We ran HSE on a nearest-neighbor Va_{O}–Hf_{La} pair in hexagonal La2O3 (charge 0, spin 1/2, on the O site with 4 La at a mean 2.39 Å, about Cs symmetry, nucleus: La with 7 O at 2.37 to 2.88 Å, 3.75 Å from the atom with the most spin, mean of 2 alike) (remark: hardly checked against measurements for such a metal; this charge is never the stable one; the orbital term is left out, and may be large; the isotropic part lacks core polarization) and found that its lanthanum-139 principal hyperfine constant closest to zero is -9.81 MHz, its middle eigenvalue of the ¹³⁹La hyperfine interaction tensor (ordered by absolute value) is -15.8 MHz and its eigenvalue of the ¹³⁹La hyperfine interaction tensor with the largest absolute value is -17.3 MHz. When a nearest-neighbor Ta_{Hf}–La_{Zr} pair in ZrHfO4 (space group Pc) (polar orthorhombic phase, Hf and Zr in alternate (001) planes, charge +1, spin 1/2, about C1 symmetry, nucleus: La with 8 O at 2.29 to 2.88 Å, part of the defect, 2.32 Å from the atom with the most spin) is calculated with HSE (remark: a lower, rearranged state exists; the isotropic part lacks core polarization), the lanthanum-139 principal hyperfine constant closest to zero is 78.4 MHz, the middle eigenvalue of the ¹³⁹La hyperfine interaction tensor (ordered by absolute value) is 79.3 MHz and the eigenvalue of the ¹³⁹La hyperfine interaction tensor with the largest absolute value is 218 MHz. We ran HSE on a nearest-neighbor Mg_{Al}–La_{Al} pair in α-Al2O3 (charge 0, spin 1/2, about C1 symmetry, nucleus: La with 10 O at 2.14 to 3.01 Å, part of the defect, 4.1 Å from the atom with the most spin) (remark: the isotropic part lacks core polarization) and found that its lanthanum-139 principal hyperfine constant closest to zero is 7.38 MHz, its middle eigenvalue of the ¹³⁹La hyperfine interaction tensor (ordered by absolute value) is 8.00 MHz and its eigenvalue of the ¹³⁹La hyperfine interaction tensor with the largest absolute value is 173 MHz.